First-principles data

Calculations on ThCr2Ge2 (I4/mmm) with r²SCAN with spin–orbit coupling yield an orbital moments (spins along c, Cr) of -0.028 μB and an orbital moments (spins along a, Cr) of -0.030 μB.

Calculations on Ga<sub>2</sub>ZnIr<sub>2</sub>TiLi<sub>2</sub> (P-4m2) with r²SCAN yield a plasma frequency of 4.18 eV, a rms Fermi velocity of 4.24 ×10⁵ m/s, a resistivity times mean free path of 12.7 ×10⁻¹⁶ Ω m², a lowest plasma frequency of 3.39 eV, a highest plasma frequency of 4.52 eV and a resistivity times mean free path along best axis of 10.7 ×10⁻¹⁶ Ω m².

With HSE06, we obtain for GeSi2As3 (C2/m) a calculated band gap of 1.25 eV.

Calculations on HgAgLiI<sub>4</sub> (I-4) with r²SCAN+rVV10 yield a highest NQR line (I) of 167 MHz.